Relaxed structures from a DFT study of these cases:
- an N vacancy with added Cl near the interface of SiO2 on GaN(1-100)
- an N vacancy near the interface of SiO2 on GaN(1-100)

They can include metastable forms and reference structures, such as a clean host or a free molecule. Learned potentials proposed many of the starting structures, and made any amorphous part.

A periodic cell (ClGa80H4N79O70Si35, charge +1, net moment 1 μB), relaxed in r2SCAN:
269
Lattice="12.7344 0 0 0 10.3688 0 -0.7418 0.9081 25.2844" pbc="T T T"
N 10.879 4.702 0.398
Ga 10.904 2.73 0.568
Ga 1.403 2.792 0.643
N 1.388 4.747 0.642
N 4.559 4.858 0.591
Ga 10.926 7.93 0.611
Ga 1.387 8.04 0.63
Ga 7.739 8.026 0.648
N 10.856 9.887 0.613
N 1.476 10.024 0.586
N 7.693 4.617 0.674
Ga 4.591 2.898 0.765
Ga 4.548 8.084 0.801
N 4.625 10.032 0.802
Ga 7.734 2.705 0.911
N 7.702 9.998 0.865
Ga 12.473 5.422 1.442
Ga 12.522 0.237 1.462
N 12.514 2.187 1.544
Ga 9.323 5.367 1.515
Ga 6.158 5.438 1.62
Ga 2.96 5.482 1.569
N 9.334 7.314 1.591
N 12.529 7.372 1.573
Ga 9.35 0.214 1.686
Ga 2.992 0.294 1.669
N 2.981 2.243 1.651
N 9.405 2.158 1.698
N 2.923 7.422 1.668
N 6.165 7.382 1.653
Ga 6.155 0.278 1.803
N 6.112 2.216 1.796
N 12.502 4.786 3.324
N 12.529 9.973 3.346
Ga 12.513 2.825 3.38
N 2.971 4.813 3.412
N 9.342 4.777 3.39
Ga 9.344 7.974 3.421
Ga 12.521 8.009 3.397
Ga 9.371 2.826 3.487
Ga 2.969 2.86 3.47
N 6.151 4.808 3.463
Ga 2.945 8.03 3.485
Ga 6.165 8.007 3.484
N 9.35 9.931 3.492
N 2.972 9.987 3.477
Ga 6.151 2.86 3.569
N 6.154 9.955 3.577
Ga 10.961 0.229 4.338
Ga 1.355 0.254 4.335
N 1.359 2.208 4.349
Ga 1.35 5.432 4.306
Ga 10.94 5.421 4.308
Ga 7.771 0.234 4.417
Ga 4.548 0.255 4.425
N 4.541 2.207 4.426
N 7.774 2.192 4.419
N 10.962 2.184 4.38
Ga 4.55 5.447 4.369
Ga 7.765 5.426 4.357
N 1.351 7.383 4.381
N 4.552 7.392 4.391
N 7.763 7.369 4.389
N 10.944 7.369 4.351
Ga 1.369 2.842 6.18
Ga 4.562 2.845 6.237
Ga 7.764 2.836 6.236
Ga 10.94 2.836 6.197
N 1.367 4.797 6.167
N 4.571 4.797 6.211
N 7.761 4.788 6.206
N 10.933 4.789 6.17
Ga 1.372 8.022 6.205
Ga 4.568 8.022 6.221
Ga 7.754 8.015 6.214
Ga 10.94 8.016 6.176
N 1.373 9.978 6.183
N 4.559 9.971 6.245
N 7.759 9.966 6.246
N 10.944 9.97 6.187
N 2.957 2.198 7.111
N 6.167 2.199 7.145
N 12.521 2.201 7.12
Ga 2.963 5.435 7.096
Ga 6.169 5.43 7.129
Ga 9.354 5.423 7.116
Ga 12.516 5.434 7.101
N 2.97 7.385 7.133
N 6.162 7.381 7.148
N 9.359 7.375 7.123
N 12.514 7.384 7.132
Ga -0.208 10.618 7.098
Ga 2.96 10.614 7.12
Ga 6.156 10.611 7.138
Ga 9.358 10.614 7.114
N 9.357 2.199 7.156
Ga 2.986 2.846 8.923
Ga -0.219 2.852 8.932
N 2.977 4.797 8.937
Ga 9.338 8.026 8.927
N -0.212 9.982 8.942
Ga 6.17 2.841 8.969
Ga 9.332 2.845 8.983
N -0.224 4.802 8.962
N 6.183 4.793 8.979
N 9.352 4.795 8.976
Ga -0.2 8.036 8.955
Ga 3.006 8.016 8.964
Ga 6.157 8.016 8.986
N 2.972 9.969 8.957
N 6.156 9.968 8.969
N 9.347 9.978 8.96
N 1.379 2.197 9.807
Ga 1.389 5.45 9.845
Ga 1.385 10.618 9.847
Ga 10.943 10.64 9.83
N 4.571 2.183 9.851
N 7.748 2.215 9.944
N 10.935 2.215 9.902
Ga 4.57 5.442 9.867
Ga 7.77 5.412 9.922
Ga 10.93 5.414 9.909
N 1.371 7.388 9.868
N 7.781 7.368 9.881
N 10.942 7.375 9.904
Ga 4.561 10.588 9.896
Ga 7.737 10.628 9.861
N 4.583 7.386 9.952
Ga 1.436 2.837 11.59
Ga 4.569 2.847 11.649
Ga 1.876 8.144 11.623
Ga 10.756 8.121 11.613
Ga 10.922 2.827 11.729
N 1.43 4.814 11.668
N 4.575 4.798 11.678
Ga 7.748 8.032 11.671
N 1.385 10.006 11.694
N 4.557 9.962 11.725
N 7.736 9.976 11.674
N 10.934 10.002 11.679
Ga 7.706 2.852 11.796
N 7.803 4.794 11.797
N 10.899 4.793 11.784
Ga 4.554 8.004 11.877
N 2.974 2.209 12.517
N -0.156 2.174 12.582
N 9.338 2.174 12.634
Ga -0.194 10.583 12.585
Ga 9.306 10.628 12.579
N 6.104 2.142 12.714
Ga -0.163 5.054 12.654
Ga 3.034 5.447 12.715
Ga 6.151 5.38 12.664
N 6.275 7.329 12.667
N 9.372 7.439 12.718
Ga 6.14 10.547 12.671
Ga 2.99 10.612 12.716
Ga 9.341 5.434 12.833
Cl -0.08 7.324 13.104
N 3.321 7.284 13.314
H 9.379 2.451 13.617
Si 2.895 2.836 14.162
O 2.81 4.416 14.165
O 5.992 4.402 14.19
O 6.136 9.546 14.201
O 9.272 9.825 14.189
H 2.862 10.194 14.174
Si 0.053 2.707 14.251
Si 5.769 2.826 14.326
O -0.173 4.298 14.281
Si 6.404 7.972 14.316
Si 9.241 8.235 14.304
O -0.326 9.852 14.296
O 9.392 5.076 14.622
O 1.516 2.222 14.769
O 4.281 2.345 14.815
O 7.883 7.656 14.941
Si 3.763 7.435 15.033
O 11.634 1.927 15.052
O 5.354 7.068 15.138
O 10.581 7.892 15.19
Si 11.981 8.643 15.165
O 6.688 2.11 15.411
O 3.799 8.887 15.809
O 2.862 6.437 15.935
Si 9.264 4.695 16.187
O 0.154 8.154 16.333
Si 11.344 2.334 16.587
O 10.292 3.514 16.569
O 7.827 4.084 16.575
Si 7.244 2.61 16.843
O 8.256 1.397 17.125
O -0.017 2.853 17.246
O 9.555 5.853 17.27
O 10.814 1.025 17.373
Si 3.734 9.18 17.413
O 2.49 10.233 17.503
Si 2.695 6.386 17.552
Si 0.085 7.636 17.913
O 1.117 6.401 17.959
O 6.236 2.768 18.074
O 3.343 7.759 18.096
Si 9.388 0.988 18.163
O 3.418 5.108 18.207
O 5.008 9.655 18.317
O 11.359 7.247 18.368
Si 10.001 6.443 18.703
O 0.496 8.927 18.745
O 9.179 9.873 18.685
Si 0.344 2.652 18.813
Si 1.53 10.159 18.805
O 0.708 1.117 19.059
O 1.545 3.607 19.175
O 8.829 7.407 19.219
O 9.364 2.099 19.338
O 4.036 2.761 19.333
Si 3.059 4.033 19.375
Si 5.623 2.529 19.544
O 11.816 3.034 19.718
Si 8.608 8.877 19.819
Si 5.615 9.834 19.849
O 10.334 5.461 19.953
O 7.028 9.075 20.022
O 2.526 9.883 20.007
O 5.905 1.037 20.051
Si 10.546 2.346 20.426
O 6.232 3.512 20.68
O 3.167 4.67 20.841
O 3.171 7.261 20.763
O 10.994 0.886 20.922
Si 3.109 8.849 21.078
O 4.672 9.315 21.079
O 8.095 5.291 21.206
O 5.442 5.961 21.184
O 9.481 9.1 21.174
Si 9.68 4.983 21.368
O 9.97 3.39 21.511
Si 6.577 4.842 21.526
Si 3.834 5.979 21.468
O 12.078 8.925 21.788
Si 10.766 9.896 21.774
O 2.051 8.943 22.275
O 10.325 5.688 22.71
Si 0.567 9.194 22.849
O 3.446 5.924 23.05
O 6.528 4.699 23.148
O 0.341 10.797 23.12
O 10.548 10.432 23.276
O 2.648 0.886 23.804
O 8.226 11.051 23.786
O 8.241 6.544 23.892
O 5.441 11.099 23.859
Si 9.847 6.438 24.08
O 5.615 6.878 24.139
Si 1.111 1.262 24.238
Si 6.846 5.857 24.228
O 0.466 8.351 24.215
Si 9.758 1.04 24.253
O 10.111 2.602 24.34
O 0.784 2.823 24.333
Si 4.02 6.68 24.344
O 10.383 7.914 24.323
H 7.083 8.74 24.427
Si 6.878 1.191 24.506
Si 4.04 1.317 24.471
O 4.074 2.913 24.509
O 3.46 8.158 24.515
O 6.995 2.765 24.622
H 0.676 6.014 24.967

A periodic cell (ClGa80H4N79O70Si35, charge +1, net moment 1 μB), relaxed in r2SCAN:
269
Lattice="12.7344 0 0 0 10.3688 0 -0.7418 0.9081 25.2844" pbc="T T T"
N 10.877 4.646 0.462
N 4.558 4.816 0.533
Ga 10.926 2.672 0.596
N 1.395 4.694 0.645
Ga 1.41 7.989 0.626
N 10.875 9.829 0.649
N 1.498 9.976 0.6
Ga 1.423 2.741 0.659
N 7.691 4.556 0.663
Ga 10.943 7.879 0.653
Ga 7.765 7.98 0.659
Ga 4.609 2.853 0.752
Ga 4.571 8.039 0.809
N 4.647 9.984 0.81
Ga 7.754 2.652 0.92
N 7.725 9.958 0.873
Ga 12.549 0.18 1.482
Ga 9.318 5.308 1.54
Ga 2.98 5.428 1.549
Ga 12.492 5.367 1.463
N 12.54 2.128 1.562
Ga 6.162 5.385 1.591
N 9.348 7.256 1.623
N 12.559 7.316 1.588
Ga 3.018 0.241 1.68
Ga 9.371 0.156 1.712
N 9.422 2.098 1.711
N 3.009 2.19 1.654
N 6.186 7.329 1.655
N 2.945 7.368 1.67
Ga 6.176 0.226 1.812
N 6.127 2.163 1.794
N 12.546 4.719 3.335
Ga 12.555 2.759 3.395
N 6.184 4.749 3.443
N 9.378 4.709 3.404
N 3.014 4.752 3.394
Ga 9.386 7.909 3.45
Ga 12.566 7.945 3.414
N 12.572 9.907 3.365
Ga 3.012 2.798 3.472
Ga 9.411 2.758 3.501
Ga 6.205 7.943 3.491
Ga 2.983 7.967 3.49
N 3.018 9.924 3.489
N 9.394 9.865 3.514
Ga 6.188 2.8 3.567
N 6.198 9.891 3.585
Ga 1.401 0.185 4.348
Ga 1.4 5.364 4.3
Ga 10.985 5.351 4.314
Ga 4.597 0.187 4.437
Ga 7.815 0.165 4.432
N 1.406 2.139 4.355
N 4.584 2.139 4.428
N 7.811 2.122 4.42
N 11.005 2.11 4.389
Ga 4.59 5.383 4.354
Ga 7.799 5.357 4.351
N 1.395 7.314 4.397
N 4.59 7.327 4.399
N 7.8 7.3 4.402
N 10.994 7.3 4.378
Ga 11.008 10.524 4.361
Ga 1.43 2.762 6.184
Ga 4.623 2.771 6.237
Ga 7.828 2.756 6.237
Ga 11.007 2.751 6.208
N 1.438 4.717 6.152
N 4.625 4.724 6.192
N 7.821 4.709 6.193
N 11.006 4.706 6.168
Ga 1.43 7.947 6.223
Ga 7.821 7.937 6.228
Ga 11.015 7.932 6.212
Ga 4.624 7.951 6.231
N 1.434 9.9 6.196
N 11.013 9.885 6.211
N 4.63 9.899 6.263
N 7.828 9.886 6.259
N -0.144 2.108 7.13
N 3.02 2.123 7.116
N 6.23 2.116 7.139
Ga -0.138 5.348 7.09
Ga 9.422 5.333 7.099
Ga 3.025 5.355 7.085
Ga 6.226 5.354 7.099
N 9.425 7.286 7.137
Ga -0.142 10.524 7.13
Ga 3.023 10.54 7.12
Ga 9.427 10.524 7.14
N 9.422 2.109 7.154
N -0.137 7.299 7.191
N 3.026 7.307 7.152
N 6.221 7.306 7.153
Ga 6.238 10.532 7.158
Ga -0.132 2.745 8.946
Ga 3.057 2.765 8.927
N -0.106 4.704 8.93
N 3.054 4.717 8.924
N 6.248 4.709 8.93
N 9.44 4.688 8.943
Ga 9.429 2.732 8.987
Ga 6.262 2.755 8.957
Ga -0.103 7.93 9.035
Ga 3.072 7.948 8.975
Ga 6.247 7.944 8.984
Ga 9.435 7.921 8.953
N -0.122 9.87 8.977
N 3.054 9.891 8.953
N 6.268 9.89 9.004
N 9.434 9.867 8.982
N 1.468 2.092 9.832
N 4.657 2.119 9.84
Ga 7.844 5.328 9.848
Ga 11.036 5.307 9.85
Ga 4.654 5.361 9.827
N 7.835 2.09 9.92
N 11.031 2.069 9.896
Ga 1.479 5.348 9.856
N 4.648 7.314 9.936
N 7.856 7.288 9.889
Ga 1.474 10.51 9.87
Ga 4.647 10.533 9.861
Ga 7.865 10.509 9.937
Ga 11.021 10.492 9.889
N 1.516 7.304 10.013
N 11.024 7.265 9.951
Ga 1.526 2.721 11.62
Ga 4.673 2.791 11.631
N 11.082 4.601 11.643
N 4.663 4.745 11.641
Ga 11.056 2.656 11.728
N 1.531 4.693 11.663
N 7.82 4.657 11.656
Ga 7.881 7.917 11.71
Ga 10.826 7.939 11.726
N 11.016 9.837 11.732
N 1.515 9.881 11.71
N 4.649 9.906 11.674
Ga 7.817 2.728 11.752
Ga 1.779 8.01 11.81
Ga 4.724 7.971 11.774
N 7.906 9.873 11.817
N 3.099 2.155 12.533
N -0.034 2.019 12.637
N 9.438 2.056 12.623
Ga -0.078 4.955 12.628
Ga 6.257 5.323 12.586
Ga 3.115 5.351 12.641
N 6.334 7.28 12.631
Ga -0.087 10.421 12.648
Ga 6.23 10.509 12.637
N 6.211 2.093 12.694
Ga 9.451 5.077 12.651
N 9.389 7.133 12.714
Ga 3.105 10.56 12.7
Ga 9.494 10.493 12.818
N 3.233 7.349 12.997
Cl -0.036 7.18 13.098
H 9.468 2.423 13.579
O 6.126 4.405 14.141
Si 3.066 2.812 14.177
O -0.066 4.184 14.249
O 3.025 4.402 14.156
Si 6.351 8.002 14.249
O 5.979 9.551 14.16
H 2.951 10.163 14.152
Si 0.204 2.599 14.296
Si 5.932 2.827 14.29
O -0.212 9.615 14.259
Si 9.239 7.198 14.483
O 9.939 10.174 14.571
O 1.699 2.217 14.813
O 4.465 2.322 14.817
Si 3.631 7.571 14.841
O 5.19 7.087 14.936
O 7.842 7.91 14.865
O 10.625 7.767 15.022
O 9.044 5.715 15.111
Si 11.205 9.317 15.146
O 11.886 1.829 15.234
O 6.954 2.254 15.371
O 2.565 6.636 15.595
O 3.745 8.952 15.721
O 10.234 3.629 15.983
Si 9.258 4.817 16.449
Si 11.265 2.539 16.546
O 11.708 9.25 16.685
Si 7.166 2.684 16.919
O 7.915 4.113 16.949
Si 2.143 6.651 17.185
O 0.566 7.044 17.214
O -0.275 3.27 17.346
Si 3.607 9.212 17.335
O 7.93 1.373 17.43
O 10.561 1.406 17.434
O 2.477 10.373 17.451
O 9.837 5.696 17.641
O 5.893 2.962 17.839
Si -0.395 8.241 17.796
O 2.605 5.274 17.891
O 3.007 7.816 17.899
Si 9.233 1.039 18.279
O 4.895 9.539 18.284
O 11.217 7.574 18.718
O 9.259 9.858 18.662
O 0.687 1.369 18.848
O 0.474 9.159 18.773
Si 1.502 10.385 18.753
Si 0.136 2.865 18.864
Si 10.013 6.558 18.992
O 3.74 3.085 19.073
Si 2.717 4.327 19.214
Si 5.308 2.757 19.334
O 8.672 7.415 19.313
O 1.224 3.836 19.479
O 9.146 1.992 19.581
O 5.576 1.241 19.771
O 11.566 3.036 19.755
Si 8.55 8.951 19.81
Si 5.515 10.002 19.751
O 7 9.377 19.943
O 2.469 10.161 20.005
O 10.384 5.603 20.235
O 6.005 3.675 20.495
Si 10.405 2.293 20.556
O 3.166 5.02 20.574
O 3.271 7.529 20.643
O 10.99 0.871 21.01
Si 3.086 9.086 21.031
O 4.643 9.579 21.068
O 8.064 5.218 21.226
O 5.489 6.132 21.156
O 9.415 9.127 21.183
Si 3.87 6.219 21.341
Si 6.498 4.886 21.461
Si 9.643 4.946 21.512
O 9.882 3.349 21.645
O 12.044 8.888 21.804
Si 10.732 9.853 21.806
O 2.022 9.009 22.224
Si 0.545 9.186 22.842
O 10.326 5.575 22.858
O 3.456 6.045 22.917
O 6.428 4.68 23.088
O 0.316 10.782 23.144
O 10.544 10.338 23.329
O 8.245 11.02 23.803
O 2.657 11.202 23.815
O 8.231 6.463 23.904
O 5.462 11.055 23.873
O 5.624 6.857 24.148
Si 6.82 5.79 24.208
Si 9.83 6.377 24.167
O 0.489 8.324 24.201
Si 9.778 0.979 24.29
Si 1.122 1.222 24.253
O 0.814 2.786 24.348
Si 4.019 6.679 24.286
O 10.153 2.535 24.375
O 10.368 7.855 24.374
H 7.14 8.689 24.441
Si 6.896 1.161 24.516
Si 4.054 1.265 24.475
O 4.085 2.861 24.503
O 3.47 8.155 24.508
O 7.011 2.74 24.613
H 0.674 5.949 24.965

A periodic cell (ClGa80H4N79O70Si35, charge +2), relaxed in HSE06:
269
Lattice="12.7344 0 0 0 10.3688 0 -0.7418 0.9081 25.2844" pbc="T T T"
N 10.89 4.636 0.429
Ga 10.926 2.662 0.591
N 4.559 4.802 0.557
Ga 1.409 7.983 0.626
N 1.492 9.972 0.617
Ga 1.422 2.734 0.676
N 7.697 4.548 0.679
N 1.4 4.686 0.662
Ga 10.941 7.87 0.656
Ga 7.762 7.971 0.674
N 10.873 9.821 0.655
Ga 4.606 2.839 0.769
Ga 4.568 8.024 0.816
N 4.641 9.972 0.825
Ga 7.751 2.641 0.924
N 7.72 9.947 0.889
Ga 12.543 0.174 1.489
Ga 9.33 5.299 1.528
Ga 12.491 5.359 1.458
N 12.534 2.123 1.573
Ga 2.981 5.421 1.564
Ga 6.165 5.376 1.602
N 9.351 7.247 1.63
N 12.558 7.308 1.594
Ga 3.014 0.232 1.689
Ga 9.368 0.15 1.713
N 9.421 2.093 1.717
N 3.006 2.181 1.673
N 6.182 7.32 1.669
N 2.941 7.361 1.68
Ga 6.171 0.218 1.82
N 6.127 2.155 1.809
N 12.541 4.716 3.345
Ga 12.549 2.754 3.401
N 3.011 4.747 3.416
N 9.38 4.706 3.407
Ga 12.563 7.939 3.416
N 12.568 9.903 3.377
Ga 3.008 2.792 3.484
Ga 9.409 2.754 3.503
N 6.184 4.743 3.461
Ga 6.201 7.937 3.498
Ga 9.385 7.903 3.452
Ga 2.979 7.962 3.496
N 3.013 9.919 3.503
N 9.391 9.861 3.521
Ga 6.186 2.794 3.577
N 6.194 9.887 3.598
Ga 10.982 5.348 4.32
Ga 1.393 5.36 4.31
Ga 1.397 0.181 4.354
Ga 4.593 0.182 4.444
Ga 7.812 0.161 4.435
N 1.399 2.136 4.37
N 4.582 2.136 4.444
N 7.811 2.12 4.434
N 10.999 2.109 4.403
Ga 4.589 5.378 4.367
Ga 7.801 5.353 4.356
N 1.391 7.31 4.408
N 4.587 7.323 4.412
N 7.799 7.296 4.412
N 10.992 7.297 4.388
Ga 11.003 10.521 4.364
Ga 1.424 2.762 6.192
Ga 4.619 2.769 6.247
Ga 7.825 2.756 6.244
Ga 11 2.752 6.214
N 1.427 4.718 6.177
N 4.624 4.723 6.216
N 7.82 4.71 6.213
N 10.999 4.709 6.189
Ga 1.427 7.946 6.225
Ga 4.62 7.949 6.235
Ga 7.817 7.937 6.229
Ga 11.011 7.934 6.213
N 1.431 9.901 6.211
N 11.008 9.887 6.223
N 4.626 9.898 6.277
N 7.824 9.887 6.271
N -0.153 2.114 7.147
N 3.014 2.123 7.13
Ga 9.417 5.338 7.112
Ga -0.15 5.35 7.107
Ga 3.019 5.356 7.095
Ga 6.226 5.354 7.112
N 9.422 7.29 7.149
Ga -0.146 10.528 7.131
Ga 3.021 10.54 7.129
Ga 9.421 10.528 7.141
N 6.228 2.119 7.157
N 9.417 2.115 7.176
N -0.141 7.301 7.201
N 3.022 7.308 7.165
N 6.218 7.305 7.164
Ga 6.232 10.533 7.162
Ga 3.049 2.765 8.932
N 3.044 4.72 8.943
Ga 9.419 2.744 8.997
Ga -0.139 2.751 8.954
Ga 6.252 2.754 8.968
N -0.129 4.713 8.975
N 6.248 4.712 8.965
N 9.432 4.701 8.983
Ga -0.101 7.941 9.028
Ga 6.238 7.948 8.983
Ga 9.429 7.932 8.95
Ga 3.07 7.952 8.979
N -0.129 9.882 8.988
N 3.054 9.895 8.972
N 6.264 9.894 9.018
N 9.43 9.879 8.994
N 1.457 2.1 9.842
Ga 4.642 5.366 9.836
N 4.648 2.118 9.852
N 7.83 2.11 9.948
N 11.019 2.102 9.928
Ga 7.832 5.334 9.867
Ga 11.025 5.317 9.883
Ga 1.472 5.359 9.866
N 7.851 7.292 9.898
Ga 1.471 10.518 9.873
Ga 4.647 10.531 9.881
Ga 7.857 10.527 9.932
Ga 11.017 10.522 9.881
N 1.511 7.313 10.021
N 4.645 7.318 9.95
N 11.025 7.274 9.955
Ga 1.512 2.729 11.623
Ga 4.655 2.785 11.636
N 1.504 4.701 11.677
N 4.653 4.742 11.652
N 7.836 4.66 11.736
Ga 7.848 7.965 11.687
Ga 10.858 8.004 11.69
N 1.509 9.893 11.718
N 4.655 9.901 11.708
N 11.01 9.885 11.73
Ga 7.801 2.713 11.783
Ga 11.036 2.662 11.761
N 11.02 4.629 11.761
Ga 1.782 8.024 11.806
Ga 4.721 7.967 11.785
N 7.904 9.9 11.816
N 3.079 2.16 12.535
Ga 9.421 5.262 12.537
N -0.051 2.042 12.648
Ga 6.221 5.32 12.615
Ga 3.1 5.354 12.645
N 6.344 7.271 12.636
Ga -0.087 10.443 12.647
N 6.189 2.083 12.7
N 9.424 2.088 12.677
Ga -0.071 4.969 12.676
N 9.398 7.209 12.665
Ga 6.231 10.495 12.673
Ga 3.096 10.566 12.709
Ga 9.484 10.51 12.817
N 3.227 7.349 12.993
Cl -0.048 7.201 13.087
H 9.453 2.392 13.652
O 6.12 4.378 14.15
Si 3.039 2.817 14.174
O 2.993 4.403 14.151
O 6.148 9.507 14.2
O -0.245 9.612 14.237
H 2.953 10.165 14.169
Si 0.19 2.602 14.311
Si 5.891 2.805 14.293
O -0.107 4.181 14.281
Si 6.381 7.936 14.273
Si 9.284 7.18 14.419
O 9.9 10.106 14.555
O 9.314 5.523 14.683
O 1.681 2.218 14.811
O 4.425 2.32 14.814
Si 3.629 7.565 14.838
O 5.179 7.059 14.918
O 7.839 7.639 14.933
O 10.633 7.733 15.021
Si 11.194 9.299 15.139
O 11.895 1.813 15.251
O 6.871 2.179 15.373
O 2.566 6.629 15.583
O 3.77 8.941 15.71
O 10.282 3.585 16.042
Si 9.297 4.813 16.245
Si 11.337 2.51 16.598
O 7.871 4.214 16.584
O 11.707 9.227 16.662
Si 7.216 2.754 16.846
Si 2.151 6.636 17.176
O 0.577 7.031 17.18
O 8.113 1.533 17.326
Si 3.61 9.196 17.33
O -0.214 3.266 17.372
O 9.699 5.861 17.37
O 2.455 10.33 17.427
O 10.681 1.374 17.503
Si -0.396 8.208 17.764
O 6.078 3.078 17.904
O 2.595 5.261 17.881
O 3.024 7.792 17.883
Si 9.295 1.09 18.284
O 4.89 9.54 18.272
O 11.196 7.514 18.631
O 9.2 9.911 18.638
Si 1.488 10.338 18.735
O 0.677 1.321 18.837
Si 9.933 6.564 18.837
O 0.451 9.12 18.756
Si 0.189 2.833 18.892
O 3.845 3.138 19.016
Si 2.77 4.324 19.203
O 8.643 7.456 19.222
Si 5.391 2.788 19.34
O 1.315 3.754 19.494
O 9.194 2.05 19.571
O 5.617 1.249 19.701
Si 5.511 10.015 19.737
O 11.637 3.04 19.797
Si 8.532 8.973 19.782
O 6.982 9.371 19.947
O 10.26 5.53 20.029
O 2.461 10.117 19.972
Si 10.438 2.331 20.573
O 6.031 3.652 20.558
O 3.181 5.033 20.562
O 3.293 7.537 20.692
O 10.97 0.895 21.032
Si 3.087 9.096 21.041
O 9.428 9.127 21.133
O 4.629 9.63 21.053
O 8.045 5.261 21.22
O 5.486 6.12 21.186
Si 9.627 4.993 21.43
Si 3.872 6.211 21.368
Si 6.502 4.889 21.494
O 9.901 3.41 21.629
O 12.043 8.911 21.798
Si 10.722 9.861 21.799
O 2.015 9.049 22.223
O 10.318 5.685 22.742
Si 0.537 9.203 22.845
O 3.458 6.016 22.939
O 6.452 4.674 23.113
O 0.296 10.791 23.166
O 10.513 10.323 23.323
O 8.231 11.005 23.823
O 2.645 11.199 23.839
O 8.237 6.456 23.917
O 5.45 11.039 23.893
Si 9.841 6.385 24.127
Si 6.829 5.788 24.228
O 5.622 6.839 24.171
O 0.491 8.335 24.197
Si 9.765 0.965 24.295
Si 1.114 1.221 24.271
Si 4.019 6.654 24.306
O 10.141 2.518 24.378
O 0.81 2.783 24.369
O 10.374 7.852 24.381
H 7.127 8.677 24.45
Si 6.883 1.144 24.53
Si 4.045 1.254 24.492
O 4.079 2.846 24.524
O 3.465 8.125 24.526
O 6.995 2.72 24.627
H 0.684 5.932 24.981
